Formula  System  Method  Remark  Zr 3d5/2 binding energy (referenced to the vacuum level of the adsorbate-free surface, calibrated to one measured line) [eV]
hydroxylated monoclinic ZrO$_{2}$ ($\bar{1}$11) facet with 4.5 μ-OH groups per nm²  surface Zr atom (bonded to 6 O and H; 1.8 Å below the adsorbate-free surface's top heavy atom) beside intact adsorbed SiH2(NHtBu)2, θ = 0.75 nm⁻²  r2SCAN ΔSCF on r2SCAN+rVV10 geometries  its lab check passed, but had no case like this; its calibration, in a metal, may not carry over; a bond of the surface opens; less sure for a transition metal in a compound  186.15